First-principles data

Crystal & Symmetry & Theory & Result \\
\hline
CaAuInGa & C2/m & r²SCAN & bare intraband plasma frequency ħω_p 4.54 eV; minimum Drude plasma frequency over polarization directions 4.04 eV; ħω of the lowest plasmon 11.90 eV; plasmonic quality factor −ε$_{1}$/ε$_{2}$ at 633 nm 0.14; solar absorptance at zero transmittance 39 %; T$_{lum}$ (film thickness 10 nm) 22 % \\
La3Ta2N5S2 & I4/mmm & r²SCAN & mean Bader atomic volume of lanthanum 19.0 Å3; mean Bader atomic volume of tantalum 9.7 Å3; mean Bader atomic volume of nitrogen 13.3 Å3; mean Bader atomic volume of sulfur 26.0 Å3 \\